At the LDA level, tetragonal Hf2SnGeO8 (space group I-4m2) shows a mean electron effective mass of 0.43 m_e.
According to HISS+SOC, orthorhombic Ti3FeRu5Si3 (titanium iron ruthenium silicide) (space group Imm2) (remark: doubtful) has a mean electron effective mass of 0.41 m_e.
According to r2SCAN, tetragonal KNaTl2Cl8 (potassium sodium thallium chloride) (space group I-4) has a mean electron effective mass of 0.59 m_e.
At the HSE06 level, monoclinic Li4Si2TeSe4S (space group Cm) shows a mean electron effective mass of 0.58 m_e.
At the PBEsol level, triclinic SrPS4 (space group P-1) (remark: doubtful) shows a mean electron effective mass of 1.65 m_e.
According to PBEsol, triclinic SnGe3RuP4 (space group P1) has a mean electron effective mass of 0.20 m_e.
According to r2SCAN, CdHg2S2Se (space group Cmc21) (remark: doubtful: the gap is so narrow that the bands may be inverted) has a mean electron effective mass of 0.04 m_e.
According to r2SCAN, monoclinic K3NbO2SeS (space group Cm) has a mean electron effective mass of 1.23 m_e.